Computed values

Task: estimate the SOGGA result for the (10-10) facet of AgCu2Sb2Sr in P-3m1 (film thickness 3.8 Å).
Answer: theoretical band gap 0.0 eV

Q: What does DFT-PBEsol give for the (11-20) facet of C2GaSbSc4 in P-6m2 (film thickness 8.3 Å)?
A: The density of states within about 0.2 eV of the Fermi level is 0.395 states/eV per atom.